Computed values

HISS run on monoclinic HfO2, Hf-site Re, total magnetic moment 1 μB for q = -2 and 0 μB for q = -3, metastable configuration at q = -2 (remark: one charge is never the lowest (negative U); the host also self-traps holes; such values missed their lab check) finished: full width at half maximum of the emission band at 0 K for hole capture at charge -3 = 0.50 eV